{"formula": "ScBiO₂S", "sg": "No. 187", "case": "neutral vacancy on the O sublattice (4-fold site), cell size N_atoms = 30", "xc": "DFT-r2SCAN", "mean outward shift of the defect site's first shell of neighbours [Å]": -0.052, "largest shift of a host atom [Å]": 0.117}
{"formula": "Ga3Al2P5", "sg": "R3m", "case": "(11-20) surface, 7.8 Å film", "xc": "DFT-HSE06", "ionization potential [eV]": 6.00}
{"formula": "TiSSe", "sg": "No. 186", "case": "two-dimensional structure, 3-layer", "xc": "vdW-DF2", "work function [eV]": 5.62}
{"formula": "ZnSiO₃ (zinc metasilicate)", "sg": "No. 2", "case": "neutral vacancy on the Zn sublattice, cell size N_atoms = 30", "xc": "PBEsol+D3(BJ)", "remark": "doubtful: the moment doesn't fit the electron count, so bands are partly filled on this k-mesh", "net spin moment of the cell [μB]": 1.239, "largest spin moment on one atom [μB]": 0.116}
{"formula": "TaS₂ (tantalum disulfide)", "sg": "No. 166", "case": "two-dimensional structure, 4-layer", "xc": "PBE+D3(BJ)", "cleavage energy [J/m²]": 0.61}
{"formula": "Sb3GaSe2Te4", "sg": "Cm", "case": "sheet, 1 layer", "xc": "PBE+D3(BJ)", "mean distance to the nearest neighbour [Å]": 2.857, "height between the outermost atoms [Å]": 6.948, "lattice constant a [Å]": 4.109, "lattice constant b [Å]": 7.098}
{"formula": "Au₃Sb₄Sn₂", "sg": "No. 164", "case": "Ga atom occupying a Sb lattice site (site 2 of 2), x_Ga = 6.25%", "xc": "DFT-PBEsol", "density of states within about 0.4 eV of the Fermi level [states/eV per atom]": 0.363}
{"formula": "Ti₂Ga", "sg": "No. 194", "case": "Ge atom occupying a Ga lattice site, 1 of 12 replaced", "xc": "DFT-r2SCAN", "substitution energy [eV]": -0.53}
{"formula": "In5PAs4", "sg": "I-4m2", "case": "(100) surface, 4.3 Å film", "xc": "DFT-r2SCAN", "surface energy [J/m²]": 0.49}
{"formula": "ZnGeBr₆", "sg": "No. 146", "case": "two-dimensional structure, 2-layer", "xc": "revPBE+D3", "remark": "doubtful: the reference from which the result counts may be unsound", "ionization potential [eV]": 6.90}
{"formula": "RbNaH2O2", "sg": "Pm", "case": "Ba substituting for Rb, 1 in 6", "xc": "DFT-PBE", "lattice constant a [Å]": 4.255, "lattice constant b [Å]": 4.159, "lattice constant c [Å]": 6.176, "mean distance from the doped site to its 15 nearest neighbours [Å]": 3.084, "change in volume per atom [%]": 0.832}
{"formula": "Ga₂AlAs₃", "sg": "No. 44", "xc": "DFT (LDA)", "calculated band gap [eV]": 0.80}
{"formula": "CuPt-type GaAs₀.₅Sb₀.₅", "case": "P atom occupying an As lattice site, 1 of 7 replaced", "xc": "DFT-PBEsol", "substitution energy [eV]": 0.01}
{"formula": "ordered Ge₀.₅Si₀.₅O₂", "sg": "No. 14", "case": "(001) slab, d_slab = 9.4 Å", "xc": "SevenNet-l3i5 (machine-learned potential)", "surface energy [J/m²]": 1.46}
{"formula": "In₂Ga₃AlN₆", "sg": "No. 1", "xc": "DFT-PBEsol", "lattice constant a [Å]": 3.273, "lattice constant b [Å]": 5.281, "lattice constant c [Å]": 8.791}
{"formula": "GeSi₂N₄", "sg": "No. 74", "case": "Al atom occupying a Ge lattice site, 1 of 4 replaced", "xc": "DFT-PBEsol", "remark": "doubtful", "substitution energy [eV]": -1.44}
{"formula": "ordered Ge₀.₂Si₀.₈", "sg": "No. 8", "case": "Mg atom occupying a Si lattice site (site 1 of 8), 1 of 24 replaced", "xc": "DFT-PBE", "remark": "doubtful: the moment doesn't fit the electron count, so bands are partly filled on this k-mesh", "net spin moment of the cell [μB]": 0.874, "largest spin moment on one atom [μB]": 0.058}
{"formula": "MgZnSe2", "sg": "R3m", "xc": "DFT-PBEsol", "volume [Å³ per atom]": 24.2}
{"formula": "Hf2N2S", "sg": "P63/mmc", "xc": "SevenNet-l3i5 (machine-learned potential)", "lowest optical phonon at the zone centre (negative if imaginary) [cm⁻¹]": 45.59}
{"formula": "Li5Cl3Br2", "sg": "R-3m", "case": "(11-20) surface, 7.2 Å film", "xc": "DFT-PBE", "ionization potential [eV]": 6.60}
{"formula": "perovskite KMgF3", "sg": "Pm-3m", "case": "Hg substituting for K, 1 in 7", "xc": "DFT (LDA)", "remark": "doubtful: it includes the strain energy of another functional's geometry", "substitution energy [eV]": 5.00}
{"formula": "B₂PN", "sg": "No. 115", "case": "O atom occupying a P lattice site, 1 of 8 replaced", "xc": "DFT-PBE", "calculated gap between filled and empty levels [eV]": 0.000}
{"formula": "zinc-blende tin carbide", "sg": "No. 216", "xc": "DFT-PBEsol", "lattice constant a [Å]": 5.033, "density [g/cm³]": 6.812, "mean distance to the nearest neighbour [Å]": 2.179, "mean distance from Sn to its 4 nearest neighbours [Å]": 2.179}
{"formula": "Rb₂S (rubidium sulfide)", "case": "slab cut parallel to the (111) plane, around 9 Å in thickness", "xc": "HSE06@PBE", "calculated band gap [eV]": 2.58}